Compound & Theory & Result \\
\hline
orthorhombic ScAlN2(010) [wurtzite (10-10)] grown on orthorhombic MgSiN2(100) & r2SCAN+rVV10 with HSE06 band edges & valence band offset of ScAlN2 with respect to MgSiN2 -0.0335 eV; conduction band offset of ScAlN2 with respect to MgSiN2 -1.41 eV \\
cubic SrN2O6(110) grown on orthorhombic perovskite NaMgF3(001), fit 3 & r2SCAN+rVV10 with HSE06 band edges & valence band offset of SrN2O6 with respect to NaMgF3 1.31 eV; conduction band offset of SrN2O6 with respect to NaMgF3 -2.52 eV \\
palmierite-type Sr3V2O8(0001) grown on trigonal MgCl2(0001) & r2SCAN+rVV10 with HSE06 band edges & valence band offset of Sr3V2O8 with respect to MgCl2 3.59 eV; conduction band offset of Sr3V2O8 with respect to MgCl2 1.82 eV \\
trirutile Bi2MgO6(110) grown on orthorhombic BaTiO3(010) & r2SCAN+rVV10 with HSE06 band edges & valence band offset of Bi2MgO6 with respect to BaTiO3 -0.335 eV; conduction band offset of Bi2MgO6 with respect to BaTiO3 -2.78 eV \\